DFT results

a-SiO2 (4.1 OH/nm²), C atom (in a molecule with no bond to the surface; bonded to 3 H and C) of intact adsorbed BuNH2, surface concentration Γ = 0.69 nm⁻² by PBEsol ΔSCF on r2SCAN+rVV10 geometries (remark: its lab check passed, but had no case like this; one small patch, and a learned potential made the glass; the surface is metastable, as it has a lower form) -> core-level C 1s binding energy (from the vacuum level of the adsorbate-free surface, calibrated to one measured line) 289.44 eV
dimerized Si(100) (2×1) with a monolayer of H, one on each dimer atom, C atom (in C6H18N3Ti; bonded to 3 H and N; one of 6 alike) of the adsorbed product of the step Si-H* + Ti(NMe2)4 → Si-Ti(NMe2)3* + HNMe2, surface concentration Γ = 0.85 nm⁻² by HSE06 ΔSCF on r2SCAN+rVV10 geometries (remark: its lab check passed, but had no case like this; the product may have lower forms) -> core-level C 1s binding energy (from the vacuum level of the adsorbate-free surface, calibrated to one measured line) 290.93 eV
Mo(110) surface with a 1/2 ML (2×1) oxygen overlayer in threefold sites, C atom (bonded to H, 2 C and Mg; C-C 1.39 to 1.44 Å, C-Mg 2.40 Å) of intact adsorbed MgCp2, surface concentration Γ = 0.89 nm⁻² by RPBE ΔSCF on r2SCAN+rVV10 geometries (remark: its lab check passed, but had no case like this; partly dissociated, with a bond stretched by over 18%) -> core-level C 1s binding energy (from the Fermi level, calibrated to one measured line) 283.90 eV
Ru(0001)-p(2×2)-O (θ = 1/4, hcp sites), C atom (bonded to 3 H and N; one of 8 alike) of intact adsorbed Zr(NMe2)4, surface concentration Γ = 0.99 nm⁻² by PBEsol ΔSCF on r2SCAN+rVV10 geometries (remark: its lab check passed, but had no case like this) -> core-level C 1s binding energy (from the Fermi level, calibrated to one measured line) 284.60 eV